Simulation summary

Zn-doped GaSb (10^19 cm⁻³) grown at 450 °C with an anion share of 0.5 by HSE (33% exact exchange) defect energies in mass action → log10 of the hole concentration in cm⁻³ 19.00, dopant chemical potential relative to saturation -0.508 eV